Computed values

a learned potential, quasi-harmonic to first order, on a structure that the potential relaxed and DFT didn't predicts that hexagonal YGaO3 (P63cm, hexagonal) has a thermal expansion coefficient along the c axis at 300 K from a machine-learned potential of -1.0 ppm/K. r²SCAN+rVV10 predicts that tetragonal ordered HgTe0.25Se0.25S0.5 (I-42m, tetragonal) has a hyperbolic bandwidth of 0.00 eV, a chroma of 3, a L* of 63, an a* (redness/greenness) of -1, a b* of 2 and a solar absorptivity of a planar surface of 70 %. r²SCAN+rVV10 gives tetragonal ordered ZrRu2Sn0.5Ge0.5 (P4/mmm, tetragonal) (temperature: 300) a fractional four-phonon contribution to the inverse lifetime of heat-carrying phonons at 300 K from Boltzmann transport theory at the r2SCAN level of 10.1 %, a phonon MFP at 50% of cumulative κL at 300 K from the Boltzmann transport equation with r2SCAN of 27.2 nm and an increase in lattice thermal conductivity on isotopic purification at 300 K (dispersion-corrected r2SCAN) of 21.6 %. hybrid DFT (HSE06) gives tetragonal AgZnAuSiTe4 (I-4, tetragonal) a calculated smallest direct band-gap energy Eg,dir of 0.98 eV. r²SCANh predicts that cubic Lu2Ge3O9 (P213, cubic) has a calculated smallest direct band-gap energy Eg,dir of 5.57 eV, a calculated density of 5.57 g/cm^3 and a decomposition energy ΔEd (compound minus competing phases) of 74 meV/atom. DFT (r2SCAN) predicts that orthorhombic LiAgSc2S4 (Imma, orthorhombic) has a calculated smallest direct band-gap energy Eg,dir of 1.79 eV and a calculated SOC-corrected band gap of 1.28 eV. DEVSIM, from AMSET on r²SCAN's bands gives monoclinic ordered MgIn2GeAs0.5P3.5 (Cm, monoclinic) (carriers: electrons, level: amset, length: 16, thickness: 5, oxide: 1, gates: 2, supply: 0.7, off: -8) a nFET on-current Ion of 1383 μA/μm. G0W0@r²SCAN, with spin-orbit coupling where it matters, averaged at 300 K, over all directions gives cubic TlBa2NbO6 (Fm-3m, cubic) a ⟨me*⟩ (G₀W₀) of 0.32 m_0.